DFT results

Ti3CO8 (P1)
functional: GGA-PBEsol
volume: 19.3 Å³/atom

Cu2HgSnSTe3 (Cm), at 4.5 GPa
functional: r2SCAN+SOC
density of states within about 0.2 eV of the Fermi level: 0.032 states/eV per atom